Simulation summary

* ordered Mg0.5Zn0.5Se (space group P-4m2, tetragonal), antimony-on-selenium substitution, ordered alloy: HSE06 distance from the Sb atom to its nearest neighbour, Zn (charge 0) 2.56 Å, displacement of the Sb atom from the lattice site (charge 0) 0.11 Å